fragmentation of adsorbed SiF3CH3 into CH3 and SiF3 adspecies on Si-terminated t-MoSi2(112)
functional: rev-vdW-DF2
remark: this method missed its lab check
activation energy (E_a) relative to the adsorbed reactant state: 1.58 eV
transition-state energy referenced to the vapor-phase reactant: 1.28 eV

Ru(CH2C(CH)CH2)(CO)3(ad) → Ru(CO)3(ad) + CH2C(CH)CH2(ad) on RuAl(100) (Al-terminated)
functional: r2SCAN+rVV10//rev-vdW-DF2
remark: the same calculation in rev-vdW-DF2 missed its lab check
activation energy (E_a) relative to the adsorbed reactant state: 0.50 eV

the reaction SiH2F* → SiHF* + H* on Si-terminated Mo3Si(110)
functional: RPBE//rev-vdW-DF2
remark: the top lies below the separated reactants or products
activation energy (E_a) relative to the adsorbed reactant state: 0.17 eV

scission of surface-bound Al(CH3)I2 into surface-bound AlI2 and CH3 on the Al/Sc termination of Al3Sc(111)
functional: RPBE//rev-vdW-DF2
activation energy (E_a) relative to the adsorbed reactant state: 1.09 eV
transition-state energy referenced to the vapor-phase reactant: -0.03 eV

SiHCl* dissociation to SiCl* + H* on the CoSi(100) surface exposing both Co and Si
functional: rev-vdW-DF2
remark: this method missed its lab check
activation energy (E_a) relative to the adsorbed reactant state: 0.26 eV

Ta(NH3)Br5* → Ta(NH3)Br4* + Br* on the N-terminated ε-TaN(10-11) surface
functional: RPBE//rev-vdW-DF2
remark: the saddle is mainly another motion than the bond's breaking; the top lies below the separated reactants or products
activation energy (E_a) relative to the adsorbed reactant state: -0.12 eV

CHC* dissociation to C2* + H* on the NiAl(110) surface exposing both Al and Ni
functional: optB88-vdW//rev-vdW-DF2
remark: the same calculation in rev-vdW-DF2 missed its lab check
activation energy (E_a) relative to the adsorbed reactant state: 1.30 eV

the reaction SiHF2* → SiHF* + F* on Si-terminated IrSi(011) (axes b < a < c)
functional: r2SCAN+rVV10//rev-vdW-DF2
remark: the same calculation in rev-vdW-DF2 missed its lab check; the saddle has no imaginary mode on a rigid slab; the barrier may be far too high, as the path may not begin at the reactant's lowest pose
activation energy (E_a) relative to the adsorbed reactant state: 0.39 eV

the reaction NH* → H* + N* on Cu(111)
functional: r2SCAN+rVV10//rev-vdW-DF2
remark: the same calculation in rev-vdW-DF2 missed its lab check
activation energy (E_a) relative to the adsorbed reactant state: 2.16 eV

dissociation of Ti(CH3C(CH2)CH3)Cl3* into TiCl3* and CH3C(CH2)CH3* on Al-terminated γ-TiAl(110)
functional: r2SCAN+rVV10//rev-vdW-DF2
remark: the same calculation in rev-vdW-DF2 missed its lab check; the slab's lower magnetic state isn't used
activation energy (E_a) relative to the adsorbed reactant state: 0.41 eV

the reaction SiN(C(CH3)(NCH3))(CH3)* → Me-amd* + Si* on Ru(0001), Me-amd: N,N'-dimethylacetamidinate
functional: RPBE//rev-vdW-DF2
activation energy (E_a) relative to the adsorbed reactant state: 0.08 eV

the reaction CH3CH(OH)CH2NCH2* → CH3CH(O)CH2NCH2* + H* on Ni-terminated δ-Ni2Si(100) (axes b < a < c)
functional: RPBE//rev-vdW-DF2
activation energy (E_a) relative to the adsorbed reactant state: 1.20 eV
transition-state energy referenced to the vapor-phase reactant: 0.46 eV

bond scission of adsorbed CH3N(C)CH2CNCH that gives CH3N(C)CH2CNC* and H* on nickel (111)
functional: r2SCAN+rVV10//rev-vdW-DF2
remark: the same calculation in rev-vdW-DF2 missed its lab check
activation energy (E_a) relative to the adsorbed reactant state: 0.49 eV

bond scission of adsorbed CH2OH that gives CHOH* and H* on platinum (111)
functional: r2SCAN+rVV10//rev-vdW-DF2
remark: the same calculation in rev-vdW-DF2 missed its lab check
activation energy (E_a) relative to the adsorbed reactant state: 0.49 eV

elementary step BBB* + * → B2* + B* on tetragonal WSi2(112) with Si termination
functional: RPBE//rev-vdW-DF2
remark: the surface itself rearranges; a lower path, on which other bonds change too, may exist; only an estimate, as no saddle converged
activation energy (E_a) relative to the adsorbed reactant state: 1.18 eV

CH2NH* → CH2N* + H* on the Si-terminated NiSi2(111) surface
functional: RPBE//rev-vdW-DF2
activation energy (E_a) relative to the adsorbed reactant state: 1.22 eV
transition-state energy referenced to the vapor-phase reactant: 0.43 eV